When the (101) surface of Au5Cu4Ge [P4/mmm] (6.1 Å film) is calculated with r2SCAN meta-GGA, the specific surface energy is 1.04 J/m2. We ran r2SCAN meta-GGA on P substituting for Sn (6-fold site) in AgIn3Sn2S8 [R3m] (1 in 4) and found that its unit-cell edge length a is 7.726 angstrom, its lattice parameter c is 19.31 angstrom, its mean distance between the dopant and its 6 nearest neighbours is 2.593 angstrom and its change in average atomic volume is -0.312 %. We ran GGA-PBEsol on a (010) film of TaRu (about 10 Å thick, with Cu for the outermost Ru) and found that its work function Φ is 4.65 eV. We ran PET-OMAD-S (machine-learned potential) on Zr5NbPt2 [P-4m2] and found that its G$_{VRH}$ is 57.21 GPa, its E$_{Hill}$ is 151.1 GPa, its frequency of the highest optical mode at Γ in the computed cell is 246.3 1/cm, its formation energy referenced to the Pm-3n phases of Nb$_3$Pt and Zr$_3$Pt is 4.679 meV per atom, its Voigt-Reuss-Hill Poisson ratio ν$_{VRH}$ is 0.321 and its v$_L$ (polycrystal) is 4.590 km/s.